## a free-standing (101) film of 8 cation layers cut from polar orthorhombic (Pca21) Hf0.5Zr0.5O2, polar axis c, Hf and Zr in alternate planes, in-plane lattice relaxed, with areas as cut, with 1 × (OH⁻ added on the positive face and H⁺ added on the negative face) per 37 Å² cell
one-shot HSE06 on r2SCAN+rVV10 orbitals and geometries results
remark: not checked against measurements; sensitive to the arrangement of H; the k-mesh can miss a band edge
ionization potential of the positively poled surface: 7.00 eV
E_vac − E_VBM at the negative polar surface: 7.05 eV
depth of the conduction band minimum below the vacuum level of the positive polar face: 1.42 eV
EA (negative polar face): 1.47 eV
computed band-gap energy (counting any surface states): 5.58 eV

## substrate-free film comprising 3 (111) cation planes of the cubic HfO2 crystal (P-43m), bare, held to its symmetry
HSE06 on r2SCAN+rVV10 geometries results
remark: not checked against measurements; keeps its phase only while its symmetry is held; the k-mesh can miss a band edge
E_vac − E_VBM at the surface with the higher E_vac: 7.78 eV
ionisation energy I measured to the lower of the slab's two vacuum levels: 7.76 eV
electron affinity referenced to the higher of the slab's two vacuum levels: 2.02 eV
electron affinity (E_vac − E_C), lower-E_vac surface: 2.00 eV
computed band-gap energy (counting any surface states): 5.76 eV